Computed values

CaLaMgNbO6 in Cm
functional: DFT-r2SCAN
elastic stiffness C44: 68.5 GPa
elastic stiffness C55: 83.9 GPa
elastic stiffness C66: 73.6 GPa
elastic stiffness C15: -19.7 GPa
elastic stiffness C25: -7.0 GPa
elastic stiffness C35: -18.9 GPa

La3Ni7Cu2 in R-3m
functional: DFT-r2SCAN
elastic stiffness C11: 173 GPa
elastic stiffness C12: 104 GPa
elastic stiffness C13: 84.9 GPa
elastic stiffness C33: 184 GPa
elastic stiffness C44: 31.2 GPa
elastic stiffness C14: 5.8 GPa

LaScAl4 in R-3m
functional: DFT-r2SCAN
elastic stiffness C11: 147 GPa
elastic stiffness C12: 44.3 GPa
elastic stiffness C13: 51.1 GPa
elastic stiffness C33: 119 GPa
elastic stiffness C44: 66.1 GPa
elastic stiffness C14: 5.1 GPa

C12H9EuN2O8 in Cc
functional: r2SCAN+rVV10
elastic stiffness C11: 38.6 GPa
elastic stiffness C12: 16.8 GPa
elastic stiffness C13: 18.7 GPa
elastic stiffness C22: 48.3 GPa
elastic stiffness C23: 20.6 GPa
elastic stiffness C33: 26.3 GPa